DFT results

Task: estimate the RPBE result for the (-6 6 7)/(-7 7 5) asymmetric tilt boundary of fcc copper with a 12.7° rotation around the common [110] axis (remark: not checked against measurements; a lower structure may exist; may depend on the cell's size).
Answer: grain boundary formation energy 0.5 J/m2

Task: estimate the RPBE result for the asymmetric 35.4° grain boundary (1 -4 1)/(-11 -4 5) (Σ27) in fcc Al (remark: not checked against measurements).
Answer: grain boundary formation energy 0.53 J/m2

Q: What does DFT (PBEsol) give for the Σ81 (778)[1-10] symmetric tilt grain boundary in bcc W (remark: the same calculation in r2SCAN missed its lab check)?
A: The σGB (grain boundary energy) is 2.564 J/m2.

Q: What does DFT (PBEsol) give for (10-18)[1-210] STGB in hcp Ru (remark: the same calculation in r2SCAN missed its lab check)?
A: The σGB (grain boundary energy) is 1.836 J/m2.

Q: What does DFT (PBEsol) give for the asymmetric 43.2° grain boundary (5 -8 4)/(-10 -2 1) (Σ35) in fcc Ir (remark: not checked against measurements)?
A: The grain boundary formation energy is 2.27 J/m2.

Q: What does RPBE give for the asymmetric 61.9° grain boundary (1 -5 5)/(-7 -1 1) (Σ17) in bcc Mo (remark: not checked against measurements)?
A: The grain boundary formation energy is 1.77 J/m2.